First-principles data

HSE06 gives Mo on Ge's site in rutile GeO2 (P42/mnm) (charge 0, spin 1, about D2h symmetry, nucleus: Ge with 6 O at 1.86 to 1.92 Å, 2.92 Å from the atom with the most spin, mean of 2 alike) a germanium-73 quadrupole coupling constant (QCC) of -22.2 MHz, an electric field gradient asymmetry parameter of 0.56, a net unpaired spin inside the atomic Voronoi polyhedron of 0.013 electrons, a s contribution to the site's PAW-sphere spin magnetisation of 0.011 electrons, a spin-up minus spin-down p occupation in the atom's PAW sphere of 0.004 electrons and a d-projected spin magnetization within the atom's PAW sphere of 0.001 electrons.

HSE06 predicts that substitutional cobalt on the aluminum site in wurtzite AlN (#186) (charge -1, spin 3/2, about C3v symmetry, nucleus: Co with 4 N at 2.02 to 2.03 Å, part of the defect and with the most spin) (remark: not checked against measurements) has a quadrupolar coupling constant CQ of ⁵⁹Co of -6.22 MHz and an electric field gradient asymmetry parameter of 0.00.

HISS gives substitutional vanadium on the silicon site paired with a vacancy on the silicon sublattice in 4H-SiC (hk configuration on Si sites, total magnetic moment 1 μ_B for q = -2 and 0 μ_B for q = -3) (remark: the spin is unsure; a lower electronic state was found; may be a broken-symmetry spin state; such values missed their lab check) an emission linewidth at 0 K for electron capture by the -2 charge state of 0.39 eV and a FWHM at 0 K of the luminescence from hole capture by a centre of charge -3 of 0.38 eV.

r2SCAN+rVV10 predicts that the reaction Si-Si + H2 → Si-H + H-Si of one molecule with one Si-Si bond in amorphous SiO_x (x = 1.5) in a supercell of composition Si₄₄O₆₆ (at one 2.41 Å bond picked as typical, with the attacked Si bonded to 4 Si, and the leaving Si to 2 O and 2 Si at angles of 102°, 110° and 118° to the bond, at the transition state) (remark: the glass is a bond-switching model; other bonds change too) has a wavenumber of the imaginary mode with the remaining glass immobilised of 740 cm-1, an interatomic distance between the attacked and leaving silicon atoms of 2.86 Å, an interatomic distance from the attacked Si center to the attacking H of the reacting molecule of 1.72 Å, an interatomic distance between the reacting molecule's attacking H and the migrating H of 1.20 Å and a distance of the transferred hydrogen atom from the leaving silicon atom of 1.64 Å.